At the B3LYP-D4/C-PCM with no outer waters level, [VO(C6H5O2)2(H2O)2]⁺(aq) (distorted octahedral, singlet, ligand bound by 2 phenolic O and 1 phenolic OH, protonated at coordinated phenolic O and phenolic O; ligand, in any protonation state: catecholate) shows a d(O–H) of the most positively charged hydrogen of 0.973 angstrom, a zero-point energy correction of 664.5 kJ/mol and a CN(V) of 6. According to B3LYP-D4/C-PCM with no outer waters, aqueous [Pb(C6H4O2)(OH)]⁻ (distorted trigonal pyramidal, singlet, ligand bound by 2 phenolic O; ligand, in any protonation state: catecholate) has a d(O–H) of the most positively charged hydrogen of 0.970 angstrom, a zero-point energy correction of 254.2 kJ/mol and a CN(Pb) of 3. According to B3LYP-D4/C-PCM with no outer waters, aqueous [As(H3SiO4)2(OH)] (trigonal pyramidal, singlet, ligand bound by 2 O, protonated at O ×6; ligand, in any protonation state: silicate) has a d(O–H) of the most positively charged hydrogen of 0.969 angstrom, a zero-point energy correction of 286.1 kJ/mol and a CN(As) of 3. According to B3LYP-D4/C-PCM with no outer waters, aqueous [Hf(C6H4O2)2(OH)(H2O)2]⁻ (pentagonal bipyramidal, singlet, ligand bound by 4 phenolic O; ligand, in any protonation state: catecholate) has a d(O–H) of the most positively charged hydrogen of 0.971 angstrom, a zero-point energy correction of 612.9 kJ/mol and a CN(Hf) of 7. At the B3LYP-D4/C-PCM with no outer waters level, [La(C2H3O2)(OH)(H2O)7]⁺(aq) (capped square antiprismatic, singlet, ligand bound by 1 carboxyl O; ligand, in any protonation state: acetate) shows a d(O–H) of the most positively charged hydrogen of 0.970 angstrom, a zero-point energy correction of 599.8 kJ/mol and a CN(La) of 9. At the B3LYP-D4/C-PCM with no outer waters level, [Sc(C3H2O4)(OH)(H2O)4] (solvent: water) (pentagonal bipyramidal, singlet, ligand bound by 2 carboxyl O; ligand, in any protonation state: malonate) shows a d(O–H) of the most positively charged hydrogen of 0.970 angstrom, a zero-point energy correction of 428.6 kJ/mol and a CN(Sc) of 7. At the B3LYP-D4/C-PCM with no outer waters level, [Ce(O2)(H2O)7]2+ (solvent: water) (distorted tricapped trigonal prismatic, singlet, ligand bound by 2 O; ligand, in any protonation state: peroxide) shows a d(O–H) of the most positively charged hydrogen of 0.970 angstrom, a zero-point energy correction of 451.8 kJ/mol and a CN(Ce) of 9.